{"formula": "LiTlMoCl6", "sg": "C2", "xc": "r2SCAN+U+rVV10", "mean Bader effective charge QB of Li [e]": 0.91, "mean Bader effective charge QB of Tl [e]": 0.81, "mean Bader effective charge QB of Mo [e]": 2.00, "mean Bader effective charge QB of Cl [e]": -0.62}
{"formula": "Sb3SeBr4Cl3", "sg": "P3m1", "xc": "r2SCAN+rVV10", "mean Bader effective charge QB of Sb [e]": 1.41, "mean Bader effective charge QB of Se [e]": -0.59, "mean Bader effective charge QB of Br [e]": -0.48, "mean Bader effective charge QB of Cl [e]": -0.57}
{"formula": "Ni4Cu3In", "sg": "Pmma", "xc": "r2SCAN meta-GGA", "mean Bader effective charge QB of Ni [e]": -0.12, "mean Bader effective charge QB of Cu [e]": 0.00, "mean Bader effective charge QB of In [e]": 0.50}
{"formula": "AuGeTeO6", "sg": "C2/c", "xc": "r2SCAN meta-GGA", "mean Bader effective charge QB of Au [e]": 1.09, "mean Bader effective charge QB of Ge [e]": 2.53, "mean Bader effective charge QB of Te [e]": 3.39, "mean Bader effective charge QB of O [e]": -1.17}
{"formula": "Rb2Pm2NpS6", "sg": "C2/m", "xc": "r2SCAN+rVV10", "mean Bader effective charge QB of Rb [e]": 0.82, "mean Bader effective charge QB of Pm [e]": 1.95, "mean Bader effective charge QB of Np [e]": 2.06, "mean Bader effective charge QB of S [e]": -1.27}
{"formula": "CsCdAlSb2", "sg": "Cmme", "xc": "r2SCAN+rVV10", "mean Bader effective charge QB of Cs [e]": 0.77, "mean Bader effective charge QB of Cd [e]": 0.20, "mean Bader effective charge QB of Al [e]": 1.68, "mean Bader effective charge QB of Sb [e]": -1.32}
{"formula": "Sr3Pd2Sb4", "sg": "C2/m", "xc": "r2SCAN+rVV10", "mean Bader effective charge QB of Sr [e]": 1.37, "mean Bader effective charge QB of Pd [e]": -0.61, "mean Bader effective charge QB of Sb [e]": -0.72}
{"formula": "Ba3AlSn2", "sg": "Pnma", "xc": "r2SCAN meta-GGA", "mean Bader effective charge QB of Ba [e]": 1.17, "mean Bader effective charge QB of Al [e]": 0.05, "mean Bader effective charge QB of Sn [e]": -1.78}
{"formula": "Ba2ScPd7P3", "sg": "I-4m2", "xc": "r2SCAN meta-GGA", "mean Bader effective charge QB of Ba [e]": 1.28, "mean Bader effective charge QB of Sc [e]": 1.68, "mean Bader effective charge QB of Pd [e]": -0.39, "mean Bader effective charge QB of P [e]": -0.51}
{"formula": "NH4NaLi2(SO4)2", "sg": "C2", "xc": "r2SCAN meta-GGA", "mean Bader effective charge QB of Na [e]": 0.91, "mean Bader effective charge QB of Li [e]": 0.91, "mean Bader effective charge QB of N [e]": -1.17, "mean Bader effective charge QB of H [e]": 0.51, "mean Bader effective charge QB of S [e]": 4.09, "mean Bader effective charge QB of O [e]": -1.47}
{"formula": "La4Ni2InB6", "sg": "R-3m", "xc": "r2SCAN meta-GGA", "mean Bader effective charge QB of La [e]": 1.16, "mean Bader effective charge QB of Ni [e]": -0.24, "mean Bader effective charge QB of In [e]": -1.39, "mean Bader effective charge QB of B [e]": -0.46}
{"formula": "Pd2B", "sg": "Pnnm", "xc": "r2SCAN meta-GGA", "mean Bader effective charge QB of Pd [e]": -0.10, "mean Bader effective charge QB of B [e]": 0.21}
{"formula": "K2Na2Nd4Nb2O13", "sg": "C2/c", "xc": "r2SCAN meta-GGA", "mean Bader effective charge QB of K [e]": 0.85, "mean Bader effective charge QB of Na [e]": 0.87, "mean Bader effective charge QB of Nd [e]": 2.20, "mean Bader effective charge QB of Nb [e]": 2.70, "mean Bader effective charge QB of O [e]": -1.36}
{"formula": "NaReO4", "sg": "I4_1/a", "xc": "r2SCAN meta-GGA", "mean Bader effective charge QB of Na [e]": 0.92, "mean Bader effective charge QB of Re [e]": 2.97, "mean Bader effective charge QB of O [e]": -0.97}
{"formula": "Ba2CrN3", "sg": "Cmcm", "xc": "r2SCAN meta-GGA", "mean Bader effective charge QB of Ba [e]": 1.40, "mean Bader effective charge QB of Cr [e]": 1.68, "mean Bader effective charge QB of N [e]": -1.49}
{"formula": "TlIn2AcBr6", "sg": "R3", "xc": "r2SCAN+rVV10", "mean Bader effective charge QB of Tl [e]": 0.69, "mean Bader effective charge QB of In [e]": 0.73, "mean Bader effective charge QB of Ac [e]": 2.16, "mean Bader effective charge QB of Br [e]": -0.72}
{"formula": "Ag7AuF12", "sg": "Immm", "xc": "r2SCAN meta-GGA", "mean Bader effective charge QB of Ag [e]": 0.94, "mean Bader effective charge QB of Au [e]": 1.46, "mean Bader effective charge QB of F [e]": -0.67}
{"formula": "FrNbBr6", "sg": "C2/c", "xc": "r2SCAN+rVV10", "mean Bader effective charge QB of Fr [e]": 0.87, "mean Bader effective charge QB of Nb [e]": 2.18, "mean Bader effective charge QB of Br [e]": -0.51}
{"formula": "Cs5IF4", "sg": "C2/m", "xc": "r2SCAN+rVV10", "mean Bader effective charge QB of Cs [e]": 0.87, "mean Bader effective charge QB of I [e]": -0.80, "mean Bader effective charge QB of F [e]": -0.89}
{"formula": "Zr2TiIr3", "sg": "Immm", "xc": "r2SCAN meta-GGA", "mean Bader effective charge QB of Zr [e]": 1.72, "mean Bader effective charge QB of Ti [e]": 1.59, "mean Bader effective charge QB of Ir [e]": -1.68}
{"formula": "C8H15ClN4O3", "sg": "P-1", "xc": "r2SCAN+rVV10", "mean Bader effective charge QB of C [e]": 0.46, "mean Bader effective charge QB of H [e]": 0.34, "mean Bader effective charge QB of O [e]": -1.27, "mean Bader effective charge QB of N [e]": -1.07, "mean Bader effective charge QB of Cl [e]": -0.76}
{"formula": "C14 Laves phase TaV2", "xc": "r2SCAN meta-GGA", "mean Bader effective charge QB of Ta [e]": 0.22, "mean Bader effective charge QB of V [e]": -0.11}
{"formula": "CaYCuS3", "sg": "P2_1/m", "xc": "r2SCAN meta-GGA", "mean Bader effective charge QB of Ca [e]": 1.55, "mean Bader effective charge QB of Y [e]": 2.00, "mean Bader effective charge QB of Cu [e]": 0.38, "mean Bader effective charge QB of S [e]": -1.31}
{"formula": "La3MgPd12", "sg": "P4/mmm", "xc": "r2SCAN meta-GGA", "mean Bader effective charge QB of La [e]": 1.47, "mean Bader effective charge QB of Mg [e]": 1.61, "mean Bader effective charge QB of Pd [e]": -0.50}
{"formula": "CdInPS", "sg": "R3m", "xc": "r2SCAN+rVV10", "mean Bader effective charge QB of Cd [e]": 0.84, "mean Bader effective charge QB of In [e]": 1.05, "mean Bader effective charge QB of P [e]": -0.94, "mean Bader effective charge QB of S [e]": -0.96}
{"formula": "Na6U2Mo4O21", "sg": "P-1", "xc": "r2SCAN meta-GGA", "mean Bader effective charge QB of Na [e]": 0.90, "mean Bader effective charge QB of U [e]": 3.06, "mean Bader effective charge QB of Mo [e]": 2.73, "mean Bader effective charge QB of O [e]": -1.07}
{"formula": "SrMgAu2Ge", "sg": "Imm2", "xc": "r2SCAN meta-GGA", "mean Bader effective charge QB of Sr [e]": 1.43, "mean Bader effective charge QB of Mg [e]": 1.57, "mean Bader effective charge QB of Au [e]": -1.13, "mean Bader effective charge QB of Ge [e]": -0.74}
{"formula": "Ac2MgIrO6", "sg": "P2_1/c", "xc": "r2SCAN meta-GGA", "mean Bader effective charge QB of Mg [e]": 1.76, "mean Bader effective charge QB of Ac [e]": 2.27, "mean Bader effective charge QB of Ir [e]": 1.69, "mean Bader effective charge QB of O [e]": -1.33}
{"formula": "CaVSiO5", "sg": "C2/c", "xc": "r2SCAN+U", "mean Bader effective charge QB of Ca [e]": 1.64, "mean Bader effective charge QB of V [e]": 2.28, "mean Bader effective charge QB of Si [e]": 3.31, "mean Bader effective charge QB of O [e]": -1.45}
{"formula": "SrRh6Ga12", "sg": "R-3m", "xc": "r2SCAN meta-GGA", "mean Bader effective charge QB of Sr [e]": 1.44, "mean Bader effective charge QB of Rh [e]": -0.91, "mean Bader effective charge QB of Ga [e]": 0.34}
{"formula": "LaRh3Ge2", "sg": "P6/mmm", "xc": "r2SCAN meta-GGA", "mean Bader effective charge QB of La [e]": 1.64, "mean Bader effective charge QB of Rh [e]": -0.64, "mean Bader effective charge QB of Ge [e]": 0.14}
{"formula": "Ca2CuGe6", "sg": "Amm2", "xc": "r2SCAN meta-GGA", "mean Bader effective charge QB of Ca [e]": 1.38, "mean Bader effective charge QB of Cu [e]": -0.33, "mean Bader effective charge QB of Ge [e]": -0.41}